DFT results

formula	symmetry	experiment	theory	remark	formation energy [eV/atom]
Sc6Sn2O	Fm-3m	-	DFT (LDA)	doubtful: it includes the strain energy of another functional's geometry	-1.21
Sc4CoSb	C2/c	-	SCAN+rVV10	doubtful: it includes the strain energy of another functional's geometry	-0.52
Sc3Zn4SnSi	P-6	-	DFT-PBEsol	-	-0.54
TaPt2Pd	Pmmn	-	OFR2	doubtful: it includes the strain energy of another functional's geometry	-0.70
RuCuAl3	I4mm	-	hybrid DFT (HSE06)	doubtful: it includes the strain energy of another functional's geometry	-0.54
Sc4InGa2N7	I4mm	-	hybrid DFT (HSE06)	doubtful: it includes the strain energy of another functional's geometry	-1.16
In2MnHfTiS6	C2	-	DFT (r2SCAN)	-	-1.20
La3IrIn3Sn2	P-62m	-	OFR2	doubtful: it includes the strain energy of another functional's geometry	-0.78
AgCuAl4	P3m1	-	hybrid DFT (HSE06)	doubtful: it includes the strain energy of another functional's geometry	-0.02
Pt4Si	P4/nmm	-	hybrid DFT (HSE06)	doubtful: it includes the strain energy of another functional's geometry	-0.56
ordered Cs0.25Rb0.75Hg	P1	-	DFT-PBEsol	-	-0.21
potassium astatide (KAt)	Fm-3m	-	DFT (r2SCAN)	-	-1.73
Zr2Ni3	Cmce	-	r²SCAN+rVV10	-	-0.37
Ta4V4GaGe3	P2/m	-	hybrid DFT (HSE06)	-	-0.37
MnFeCo2	P4/mmm	-	PET-OMat-S (machine-learned potential)	-	-0.06
MgSbSe2Br	C2/m	-	LAK	doubtful: it includes the strain energy of another functional's geometry	-0.94
Sr6Te5Se	C2/m	-	DFT (r2SCAN)	-	-2.09
Cs2AgAuCl4F2	Fmmm	-	DFT-PBEsol	-	-1.34
Ca4PbTe5	I4/mmm	-	PET-MAD-S 1.6 (machine-learned potential)	-	-1.65
In3GaSe2S2	Cm	-	r²SCAN+D3(BJ)	-	-0.67
BaCaSn	Pnma	-	DFT (r2SCAN)	-	-0.83
Mg8Pt2Ni	C2/m	-	WC	doubtful: it includes the strain energy of another functional's geometry	-0.39
K2BiSbS2Se2	Cm	-	DFT (r2SCAN)	doubtful: it includes the strain energy of another functional's geometry	-0.85
ditantalum carbide (Ta2C)	P-31m	Ta2C (hexagonal): formation enthalpy = -202.9 kJ/mol (298 K)	PET-OMat-S (machine-learned potential)	-	-0.59